DFT results

Crystal, Symmetry, System, Functional, Remark, Result
amorphous Rh65O35, -, melt-quenched, GGA-PBEsol, a learned potential made the glass, electronic DOS N(εF) per atom 1.0 states/(eV atom)
iPr-dad adsorbed on Ni-terminated δ-Ni2Si(100) (axes b < a < c), -, "iPr-dad: 1,4-diisopropyl-1,4-diazabutadiene", RPBE//rev-vdW-DF2, the same calculation in rev-vdW-DF2 missed its lab check, "adsorption energy E_ads (negative = bound) -0.35 eV; ΔE_form with CH4, NH3 and H2 gases as the energy reference 9.25 eV"
vacant Zn site near the interface of an amorphous Al2O3 overlayer on amorphous InGaZn4O7, -, "2.4 Å deep in a-InGaZn4O7, measured from interface 1", TASK, one site in one model; shallow levels aren't counted; includes a wider rearrangement of the stack, stable charge state q for any EF in the a-InGaZn4O7 gap -2 e
the reaction Ru(CO)* → Ru* + CO* on Ru/Si-terminated CsCl-type RuSi(110), -, -, optB88-vdW//rev-vdW-DF2, the same calculation in rev-vdW-DF2 missed its lab check, reaction barrier measured from the adsorbed reactant 0.52 eV
chlorine substituting for oxygen in amorphous indium gallium zinc oxide (In:Ga:Zn = 3:1:1), -, "mean over sites, EF = E_CBM, vs. ½Cl2 and ½O2", r²SCAN, "a learned potential made the glass; not checked against measurements; the sites that gave a value needn't be typical; some sites trap no further electrons; some of its traps are shallow in r2SCAN, and may ionise in a larger cell", energy required to form the defect in charge state -1 3.34 eV
hcp Os (20-21)[1-210] symmetric tilt boundary, -, -, r2SCAN + Landauer transport, this method missed its lab check; may not be converged, specific resistance 0.775 fΩ m²; mean probability of electron backscattering at the interface 48.5 %; conductance per area from the Landauer formula 0.6262 ×10¹⁵ S/m²
gas-phase electron-impact dissociative ionization OCH2CF3 + e⁻ → HCHO⁺ + CF3 + 2e⁻, -, "parent molecule: 2,2,2-trifluoroethoxyl radical", ωB97M-V//ωB97X-D3(BJ), not checked against measurements, thermochemical onset at 0 K 11.65 eV
"aluminum and vanadium co-doped tetragonal-phase HfO2 (P42/nmc), at 6.25% and 6.25% of cation sites, respectively", -, "cell and ions relaxed to zero stress, single Hf28Al2V2O64 SQS cell", GGA-PBEsol, "not checked against measurements; the tetragonal cell is distorted, and is tetragonal only on average", shortest cell edge in the pseudocubic setting 5.027 angstrom; middle pseudocubic lattice parameter 5.050 angstrom; long-axis lattice parameter of the pseudocubic cell 5.178 angstrom
SiCl3CH3* dissociation into CH3* and SiCl3* on the Ni/Si-terminated NiSi(111) surface, -, -, harmonic transition-state theory on RPBE//rev-vdW-DF2, "only an estimate, as no saddle converged", "log10 of the reverse rate coefficient in s⁻¹ per surface site at 300 °C, for unit coverages of the reacting species -10.0; log10 of the reactive uptake coefficient per gas-surface collision at T = 300 °C -20.4"
amorphous Ga-Zn oxide (Ga:Zn = 2:1), -, "O atom (bonded to 3 Ga at 1.86 to 1.91 Å) (the lower in coupling of 2 such), defect-free, quenched sample 2", HSE06 on r2SCAN geometries, such values missed their lab check; a learned potential made the glass, ¹⁷O C_Q 5.54 MHz
TaSi2 (tantalum disilicide), P6_222, Ta_Si–V_Si defect complex, r2SCAN + transition-state theory with r2SCAN vibrations, this method missed its lab check on diffusion in compounds, base-10 logarithm of the c-axis defect diffusivity in cm²/s at 300 °C -16.9
reaction RuH2(PF3)4(g) + 3 [AlH(CH3)2]2(g) → RuAl6(s) + 4 PF3(g) + 4 H2(g) + 12 CH3(g), -, -, optB88-vdW//rev-vdW-DF2, "this method missed its lab check, putting depositions too far uphill", "reaction energy (electronic) 23.75 eV; ΔrG at 200 °C, pi = 1 bar for every gas 11.74 eV; ΔrG at 300 °C, pi = 1 bar for every gas 9.56 eV; ΔrG at 400 °C, pi = 1 bar for every gas 7.40 eV"
cubic Laves phase Al2Lu, Fd-3m, -, TASK, not checked against measurements, ballistic conductance per unit area across the (001) plane 0.511 ×10¹⁵ S/m²; ballistic conductance per unit area across the (110) plane 0.525 ×10¹⁵ S/m²; ballistic conductance per unit area across the (111) plane 0.529 ×10¹⁵ S/m²; orientation-averaged ballistic conductance per unit area 0.524 ×10¹⁵ S/m²
gas-phase reaction Zn(acac)2(CO) → Zn(acac)2 + CO, -, acac: acetylacetonato, PBE0-D3(BJ), not checked against measurements; a ligand is only loosely held, BDE_298 7.4 kJ/mol; reaction entropy at 298 K and 1 bar 91 J/(mol K)
second intermediate in the aqueous cleavage of the Si-O bond of Si(OH)3-OGe(OH)3 (a cluster model of SiGe's oxide) by acid hydrolysis with H3O⁺, -, "3 further explicit waters, etchant at 1 mol/L, associative path; at this point: adduct", ωB97M-V/SMD//B3LYP-D4, -, Wiberg bond order between the central Si and the leaving O 0.34; IAO charge on the central Si atom 1.89 e; leaving O atom charge (IAO) -0.80 e
clean Ru(0001), -, "band of the umbrella of CH3 bonded to N (mixed with the antisymmetric deformation of CH3 bonded to N; 7 modes per cell) at the reacting site after the step Hf(NMe2)4 → Hf(NMe2)3* + NMe2*, simulation cell of 1.0 nm²", GGA-PBEsol, not checked against measurements; the product may have lower forms, "integrated IR absorption intensity per cell, polarised along the surface normal 4.3 km/mol"